At the DFT (PBE) level, the (11-20) surface of Si2CGe in P3m1 (7.0 Å film) shows a surface energy σ of 0.35 J/m2.